First-principles data

Calculations on near-interfacial V_O defect containing 2 added H atoms, m-HfO2(001) on a-SiO2 (within monoclinic HfO2, 0.5 Å away from interface no. 2) with DFT-r2SCAN (remark: one site in one model; shallow levels aren't counted; the passivant doesn't stay bonded at the defect; a nearby site is lower; a lower state of another sort isn't counted; includes a wider rearrangement of the stack) yield a preferred charge state with EF at the top of the valence band of monoclinic HfO2 of 4 e and a charge state of lowest formation energy, Fermi level at the CBM of monoclinic HfO2 of 0.00 e.